Computed values

r²SCAN gives substitutional Bi on the Zn site (Bi(Zn)) (next to 4 S) in ordered ZnS0.6Se0.4 in I-4m2, No. 119 (1 in 25) an a-axis length of 3.948 angstrom, a unit-cell edge length c of 27.30 angstrom, a mean distance between the dopant and its 4 nearest neighbours of 2.760 angstrom and an atomic volume change ΔΩ/Ω0 of 2.342 %.
PBE predicts that a neutral missing Mg atom (v(Mg)) in MgZn2S3 in P3m1, No. 156 (24-atom cell) (remark: doubtful) has a total spin magnetic moment of the cell of 0.382 Bohr magnetons and a largest on-site spin moment of 0.206 Bohr magnetons.
PBEsol predicts that TaNb3P2N2 in Pm, No. 6 (remark: doubtful: the cell and its end members may not have kept one structure) has an enthalpy of mixing ΔH_mix from the Pmm2 end members TaNb3N4 and TaNb3P4 of 135 meV/atom.
r2SCAN+D3(BJ) gives Li2MgPb in P63/mmc (remark: doubtful: it includes the strain energy of another functional's geometry) a formation enthalpy of -0.3 eV/atom.
PET-OMat-S (machine-learned potential) predicts that the (001) surface plane of rock-salt ScN in Fm-3m, No. 225 (9.0 Å film) has a specific surface energy of 1.2 J m-2.
PBE predicts that the (11-20) surface of ScAuGe in P63mc (8.7 Å film) (remark: doubtful: the gap is so narrow that the bands may be crossed or inverted) has a theoretical VBM–CBM gap of 0.1 eV.
PET-MAD-S 1.6 (machine-learned potential) gives W2MoN3 in Cm, No. 8 a bulk modulus K of 321 GPa.
SevenNet-l3i5 (machine-learned potential) predicts that the (11-20) surface plane of Cs2PtCl3I3 in R3m, No. 160 (8.0 Å film) has a specific surface energy of 0.0 J m-2.
PW91 gives a neutral Hg self-interstitial (Hg(i)) in Ba2Pd7Hg3O14 in C2/m, No. 12 (26-atom cell, from the pure elements) (remark: doubtful: it includes the strain energy of another functional's geometry) a formation energy of 1.0 eV.
PBE predicts that the (11-20) surface of Ga2NAs in P3m1 (7.3 Å film) has an electron affinity of 4.4 eV.
SevenNet-l3i5+D3(BJ) (machine-learned potential) gives BaSrTiSnO6 in I-4, No. 82 a Hill-averaged shear modulus GH of 84.38 GPa, a polycrystalline Young's modulus (Hill) of 214.8 GPa, a highest zone-center phonon frequency of the computed cell of 778.4 cm^-1, a polycrystalline Poisson's ratio ν (Hill average) of 0.273, a longitudinal acoustic velocity (polycrystalline average) of 6.640 km s⁻¹ and a polycrystalline transverse sound velocity of 3.712 km s⁻¹.
PBEsol predicts that a (11-20)-oriented film of LiPd (about 10 Å thick) has an a-axis length of 4.143 angstrom, a cell length b of 4.748 angstrom, an average nearest-neighbor distance of 2.575 angstrom and a vertical distance between the top and bottom atoms of 8.852 angstrom.
MACE-MPA-0 (machine-learned potential) gives beta-ZrSi in Cmcm a formation enthalpy of -0.9 eV/atom. When ZrSi (B27 orthorhombic, Pnma) is measured, the formation enthalpy is -35 kcal/mol, or -0.759 eV/atom.
PBE gives CoPdGeSi in P4mm, No. 99 (remark: without LO-TO splitting) a top zone-centre optical mode of 338 cm^-1.
PW91 gives the (10-10) surface plane of wurtzite BeO (18.7 Å film) an E_vac − E_VBM of 7.1 eV.
PET-OMat-S+D3(BJ) (machine-learned potential) gives Cd substituting for Ga (next to 1 In and 3 Se) in In2Ga2Se3Te in P3m1 (1 in 8) a substitution energy of 0.4 eV.